{"compound": "alpha-zirconium(II) iodide", "system": "ultrathin sheet, 2 ML", "method": "rVV10", "hole effective mass (harmonic mean over directions) [m0]": 0.953}